Computed values

Within RPBE-D3//r2SCAN+rVV10, N2 adsorbed on OH-terminated amorphous SiO2 (4.1 OH nm⁻²) (molecular adsorbate, areal density 0.69 nm⁻²) (remark: the same calculation in r2SCAN+rVV10 missed its lab check; one small patch, and a learned potential made the glass; the surface is metastable, as it has a lower form) is found to have an Ead (negative values indicate attraction to the surface) of -0.23 eV.
Within r2SCAN meta-GGA, a H interstitial (H_i) in zinc-blende Si0.5Ge0.5 (ordered phase of the alloy, lowest-energy point on the hopping path) (remark: not checked against measurements) is found to have a charge-state -1 relaxation volume, Fermi level pinned to the valence band edge of 1.6 Å³ and a V_rel (q = -1, EF = CBM) of 4.4 Å³.
Si–Ge bond cleavage in Si(GeH3)2(OH)-GeH3 (a cluster model of SiGe) by OH⁻ in aqueous solution (explicit solvation by 3 further H2O, 1 mol dm⁻³ etchant, by an associative mechanism) was studied in ωB97M-V/SMD//B3LYP-D4 (remark: this method missed its lab check), where its Eel(product complex) − Eel(separated reactants) equals -143.6 kJ/mol.
CH3NCH2(ads) → CH3N(ads) + CH2(ads) on CoSi2(111) with Si termination was studied in rev-vdW-DF2 (remark: this method missed its lab check), where its energy barrier for the surface reaction from the adsorbed initial state equals 1.02 eV and its energy of the activated complex relative to the reactant in the gas phase equals -0.48 eV.